Q: What does Tsu-Esaki tunnelling with the PBEsol/HSE06 barrier and PBEsol band mass give for MoC on 2.9 nm HfO2 and 0.4 nm SiO2, cap plane with 1 Al, contact plane with 2 Ir?
A: The log10 of the gate leakage is -6.68 A/cm².

Task: estimate the r2SCAN meta-GGA result for NiTh in Pnma, orthorhombic.
Answer: largest atomic moment 0.05 μB, magnetisation 0.03 T and size of the spin polarisation at Fermi level 10 %

Task: estimate the r2SCAN meta-GGA result for YOF in Fddd, orthorhombic.
Answer: density 5.18 g/cm³, energy above competing phases 30 meV/atom and cohesive energy 6.79 eV/atom
As measured, YOF (phase not stated) has a density of 5.18 g/cm³.

Task: estimate the r2SCAN meta-GGA result for RbAcS2 in R-3m.
Answer: magnetic moment 0.00 μB per atom